First-principles data

Calculations on orthorhombic BaSrAs₃ (space group Pnna, #52) with r²SCAN+rVV10 yield an average volume per atom of 28.8 Å^3/atom.